Calculated properties

At the MACE-MPA-0 (machine-learned potential) level, Zn₂SiGeP₄ (space group Pc) (2 + 2 superlattice) shows a bulk modulus of 78 GPa. According to GGA-PBEsol, Ti2Si (space group P4/nmm) has a bulk modulus of 140 GPa. According to SevenNet-0 (machine-learned potential), Ni₃Co₃Ir₂ (space group Pmn2₁) (2 + 2 superlattice) has a bulk modulus of 189 GPa. At the MACE-MPA-0 (machine-learned potential) level, VNbLaSi₂C (space group P4/mmm) (1 + 1 superlattice) shows a bulk modulus of 142 GPa. At the SevenNet-l3i5 (machine-learned potential) level, CuCo2Sn (space group P4/mmm) shows a bulk modulus of 155 GPa. According to SevenNet-0 (machine-learned potential), RhNiW (space group C2/m) (2 + 2 superlattice) has a bulk modulus of 278 GPa. At the SevenNet-l3i5 (machine-learned potential) level, NiCoPt₄ (space group P4/mmm) (1 + 1 superlattice) shows a bulk modulus of 217 GPa. According to PET-OMat-S (machine-learned potential), TaMnFe (space group Imma) has a bulk modulus of 192 GPa. At the MACE-MPA-0 (machine-learned potential) level, Cu₃PtMg₂ (space group R3̄m) shows a bulk modulus of 106 GPa. According to r²SCAN, SrGeN (space group P4/nmm) has a bulk modulus of 70 GPa. According to PET-OMat-S (machine-learned potential), PbCoMnZr (space group F4̄3m) (remark: not the ground state) has a bulk modulus of 153 GPa. According to PET-MAD-S 1.6 (machine-learned potential), V4AlInC2 (space group P-6m2) (1 + 1 superlattice) has a bulk modulus of 147 GPa. According to MACE-MPA-0 (machine-learned potential), CdTiAl2 (space group P4/mmm) has a bulk modulus of 103 GPa. At the PET-OMat-S (machine-learned potential) level, GaRhCoMo (space group P4/nmm) (1 + 1 superlattice) shows a bulk modulus of 203 GPa. According to PET-OMat-S (machine-learned potential), PdPtNi2Ge2 (space group P4mm) (1 + 1 superlattice) has a bulk modulus of 172 GPa. According to GGA-PBEsol, Au₂SrBaAs₂ (space group P3̄m1) (1 + 1 superlattice) has a bulk modulus of 62 GPa.